Calculated properties

When AgMo(SO₄)₂ (C2/m) is calculated with r2SCAN+U, the effective electron mass in the b direction is 2.1 m₀, the conduction-band effective mass at 15° from [10−1] is 3.3 m₀ and the conduction-band effective mass at 21° from [101] is 11 m₀.